First-principles data

* Ir2AuSn4 (space group R-3m): DFT (r2SCAN) Ir 5d partial density of states at the Fermi level per eV per Ir atom 0.39, Au 5d partial density of states at the Fermi level per eV per Au atom 0.094, Sn 5s partial density of states at the Fermi level per eV per Sn atom 0.065, Sn 5p partial density of states at the Fermi level per eV per Sn atom 0.30